DFT results

DFT-r2SCAN predicts that an O atom (bonded to 1 In and 2 Zn; 3.21 Å from the defect) at an O vacancy (charge 0; the missing O was bonded to 3 In; nearest metals In at 1.9 Å, In at 2.0 Å, In at 3.0 Å, Zn at 3.3 Å and In at 3.6 Å) in low-density amorphous InGaZnO4 (4.75 g/cm³) (remark: such values missed their lab check; a learned potential made the glass) has a ¹⁷O quadrupole coupling constant (C_Q) of 5.96 MHz and an electric field gradient asymmetry parameter of 0.20.
HSE06 at r2SCAN's lattice gives N on O's site next to a vacancy of Al in theta-Al2O3 (space group C2/m) (charge +3, at a 3-fold site of O, Cs symmetry, local vibrational mode: the 2nd highest of 2) (remark: its lab check passed, but had no case like this) a harmonic vibrational wavenumber of 1163 cm-1.
r2SCAN+rVV10 predicts that a C atom (in C8H18MoN2; bonded to N and 3 C; one of 2 alike) of the adsorbed product of the step O-Mo(NtBu)2(NMe2)* + H → O-Mo(NtBu)2* + HNMe2 (earlier: Mo(NtBu)2(NMe2)2 binds at O-H and loses NMe2 as HNMe2) on OH-terminated α-cristobalite SiO2(101) bearing 4.9 single Si–OH groups per square nanometer (adsorbed at a surface density of 0.61 × 10¹⁴ per cm²) (remark: the product may have lower forms) has a bond length d(C-N) of 1.45 Å, a shortest C–C bond length of 1.53 Å, a longest C–C bond length of 1.54 Å and a height z (z = 0 at the top heavy atom of the adsorbate-free surface) of 2.5 Å.
optB88-vdW//rev-vdW-DF2 predicts that the surface step MoCl4* + Si* → MoCl3* + SiCl* on an Mo(110) slab carrying 10.7 preadsorbed Si atoms per nm² (lateral cell area: 1.12 nm²) (remark: the same calculation in rev-vdW-DF2 missed its lab check on clean surfaces' barriers; an adsorbed state may be short-lived; the saddle has no imaginary mode on a rigid slab; the surface itself rearranges; a lower minimum lies just before the saddle) has a transition-state energy relative to the separately adsorbed reactants of 0.21 eV.
optB88-vdW//rev-vdW-DF2 gives the reaction CH3C(C)CHCCH3* → CH3C(C)CHCCH2* + H* on Ru(0001) (remark: not checked against measurements) a reaction energy relative to isolated adsorbed species, without coadsorbate interactions of -0.22 eV.
optB88-vdW//rev-vdW-DF2 predicts that SiCl3CH2CHCH2* → CH2CHCH2* + SiCl3* on Si-terminated PtSi(011) (b < a < c) (remark: not checked against measurements) has a reaction energy relative to isolated adsorbed species, without coadsorbate interactions of -0.35 eV.
ωB97M-V//r2SCAN+rVV10 predicts that the reaction OH* + aniline → NHPh* + H2O (surface group's replacement) on hydroxyl-terminated β-Ga2O3(010), 5.8 terminal OH and 5.8 bridging OH per nm² (lateral cell area of 1.37 nm²) (remark: not checked against measurements; a higher saddle may lie on the way; the barrier may be largely the molecule's release from another site) has an activation energy with respect to the adsorbed reactant of 1.13 eV, a TS energy vs. separated reactants of -0.21 eV, a reverse activation energy from the adsorbed products of 0.15 eV and an overall kinetic barrier for reaction and desorption (largest cumulative climb between any state and a later one) of 1.50 eV.
binary-encounter-Bethe (BEB) theory on Hartree-Fock orbitals with an ωB97M-V threshold predicts that gaseous BMe(OMe)2 (name: dimethoxy(methyl)borane) (remark: not checked against measurements) has a total electron ionization cross section at 12 eV of 0.131 Å², a total electron ionization cross section at 15 eV of 0.845 Å², a total electron ionization cross section at 20 eV of 3.30 Å², a total electron ionization cross section at 30 eV of 7.57 Å², a total electron ionization cross section at 50 eV of 11.5 Å² and a total electron ionization cross section at 70 eV of 12.7 Å².
r2SCAN+rVV10 predicts that layered hexagonal (held flat) Al0.67Sc0.33N with B on 8.33% of the cation sites (clamped to the wurtzite phase's (0001) plane at +3% biaxial strain, one quasi-random Al28Sc16B4N48 cell) has a V per cation of 21.53 Å3, a unit-cell c/a ratio of 1.332 and a mean in-plane stress (tensile positive) of -1.4 GPa.
B3LYP-D4/C-PCM with 12 explicit outer waters gives aqueous [PdCl(H2O)3]⁺ (square planar, singlet) a Pd–Cl bond length (avg.) of 2.314 Å, a d_avg(Pd–OH₂) of 2.053 Å, a number of solute–outer water hydrogen bonds with the solute as donor of 6 and a number of hydrogen bonds accepted from outer-sphere water molecules of 3.
DFT-r2SCAN gives a near-interface N dangling bond with three Ga back bonds for SiO2 on polar-oriented Al0.25Ga0.75N (0.9 Å into the Al0.25Ga0.75N from interface 2, the N face, (000-1), of Al0.25Ga0.75N against SiO2, total charge 0, reaction: N• + H2 → N-H + H) (remark: one path at one site in one model; not checked against measurements) an energy of the reaction-path starting point relative to the neutral dangling bond and H2 at infinite separation of -0.04 eV, a final-state energy, EFS, with the bare neutral dangling bond and H2 in the gas phase as the energy zero of -0.35 eV and a ΔE of reaction, isolated reactants to isolated products of -0.23 eV.
r2SCAN+rVV10 gives a lone Rh atom on unsupported monolayer 1H-MoS2 with one S vacancy on the upper face, under 6% in-plane biaxial tension (at its adsorption site for approach from above) an atoms-in-molecules (AIM) charge on Rh of -0.07 e, a Rh magnetic moment (Hirshfeld) of 0.02 μ_B, a net spin magnetization of 1 μ_B, a d_min(Rh–S) of 2.21 Å and a d_min(Rh–Mo) of 2.61 Å.